BeTiN2 (C2/m, monoclinic) | r2SCANh | enthalpy of formation: -1.43 eV/atom
LiHgMoO4 (P-1, triclinic) | PBEsol | enthalpy of formation: -1.72 eV/atom
RhSn4 (P4/mmm) | r2SCAN | enthalpy of formation: -0.16 eV/atom
SnGeTe2 (R3m, rhombohedral) | r2SCAN+rVV10 | enthalpy of formation: -0.15 eV/atom
Th2AsON (P3m1, trigonal) | HSE06 | enthalpy of formation: -2.43 eV/atom
Mn3Sb2 (Ibam, orthorhombic) | r2SCAN | enthalpy of formation: -0.16 eV/atom
RbBa2Nb3O10 (Amm2, orthorhombic) | r2SCAN | enthalpy of formation: -3.00 eV/atom
Y2PdSi3 (P6/mmm, hexagonal) | PBE | enthalpy of formation: -0.91 eV/atom